DFT results

Calculations on tricarbonyl(trimethylenemethane)ruthenium adsorbed on a full inhibitor layer of (3-aminopropyl)triethoxysilane (bound by APTES + H* → SiC7H18NO2* + C2H6O; 1.4 per nm²) on amorphous SiO2 with 4.1×10¹⁴ OH/cm² (1.45 nm² cell) with optB88-vdW//r²SCAN+rVV10 (remark: not checked against measurements; one patch of a glass that a learned potential made; the slab has a lower form) yield a non-dissociative adsorption energy (negative if bound) of -0.83 eV.